Computed values

monoclinic BaCuZnF7 in No. 14 by r2SCAN meta-GGA -> calculated minimum direct band gap 1.43 eV